- Zr2PdAl6 (P-3m1): DFT (r2SCAN) mean Bader atomic volume of zirconium 16.4 Å^3, mean Bader atomic volume of palladium 26.7 Å^3, mean Bader atomic volume of aluminum 15.8 Å^3
- Mg3In2Se6 (No. 146): r2SCAN+rVV10 m_n* parallel to the (001) plane 0.20 m_0, electron effective mass along c 0.25 m_0
- GdAgSe2 (No. 109): r2SCAN+rVV10 Weiss constant θ -24 K
- Sc2Ti4Ga3C3 (No. 15): DFT (r2SCAN) electronic density of states at the Fermi level N(E_F) 0.33 per eV per atom
- Nb6C5 (No. 151): DFT (r2SCAN) (ρλ)_max (worst transport axis) 35.9 ×10⁻¹⁶ Ω m²
- ordered Cs0.25Rb0.5K0.25I (No. 10): r2SCAN+rVV10 cell volume per atom 49.4 Å^3/atom
- CrVO3 (No. 1): r2SCAN+U shifted to the HSE06 gap calculated E_onset − E_g 0.01 eV, direct absorption edge (α = 10 μm⁻¹) 2.90 eV, α_direct at λ = 589 nm 0.00 per μm, ideal solar cell efficiency for a 0.5 μm thick absorber with direct absorption only 17.8 %
- Na6HgBr6Cl2 (No. 225): r2SCAN+rVV10 shifted to the HSE06 gap direct absorption edge (α = 10 μm⁻¹) 4.27 eV, α_direct at λ = 589 nm 0.00 per μm, ideal solar cell efficiency for a 0.5 μm thick absorber with direct absorption only 0.7 %